DFT results

G0W0 with spin-orbit coupling gives stibiocolumbite (NbO4Sb) a calculated band gap of 4.1 eV. In the lab, NbO4Sb (Pna21) shows a band gap of 3.12 eV (powder).
DFT (r2SCAN) predicts that BrF3 (space group Cmc2_1) has a calculated Kane energy of the transition across the least direct gap of 0.02 eV.